DFT results

At the LAK on r2SCAN geometries level, heavily doped InGaZnO4 (R3m) in which 1.4×10²¹ manganese atoms per cm³ replace 11.1% of the zinc atoms (non-SOC calculation, crystal with distinct Ga and Zn layers, ordered array of charge-neutral dopants, undoped lattice constants from r2SCAN) (remark: not checked against measurements) shows a spin magnetic moment per dopant atom of 5 Bohr magnetons, a Mn local moment of 4.45 Bohr magnetons and a mag. moment on the atoms bonded to Mn of 0.21 Bohr magnetons.